Computed values

Task: estimate the r²SCAN+rVV10 result for the etch step *Cu + *F → CuF(g) (the Cu is an adatom, and takes F from the terrace) on Cu(100) at a terrace loading of 1.0 F/nm² (cell area 1.01 nm²).
Answer: copper-fluorine distance in the transition-state geometry, for the bond that forms 2.19 Å, Cu-F separation at the saddle point (bond broken in the reaction) 2.25 Å and lower bound on ν‡, the imaginary frequency at the saddle point 120 1/cm